We ran r2SCAN meta-GGA on VSnO4 (Cmmm) and found that its Debye temperature from elastic constants is 665.0 K.
We ran r2SCAN meta-GGA on Ga₂SeSTe (Cc) and found that its Debye temperature from elastic constants is 233.9 K.
We ran PET-OMAD-S (machine-learned potential) on PbHgSn₂Se₄ (Cccm) and found that its Debye temperature from elastic constants is 166.9 K.
When AuInBi (C2/m) is calculated with r2SCAN meta-GGA, the Debye temperature from elastic constants is 113.2 K.
We ran DFT (PBEsol) on In₃GaPSb₃ (Cm) and found that its Debye temperature from elastic constants is 225.2 K.
When Ba₆Mg₆In₄GaGe (P6̄2m) is calculated with PET-MAD-S 1.6 (machine-learned potential), the Debye temperature from elastic constants is 181.5 K.
When Tl₂AlGaSe₄ (I4̄2m) is calculated with DFT (PBEsol), the Debye temperature from elastic constants is 179.2 K.
When Ti₂ZrNi₄Si₄ (Immm) is calculated with PET-OMat-S (machine-learned potential), the Debye temperature from elastic constants is 558.0 K.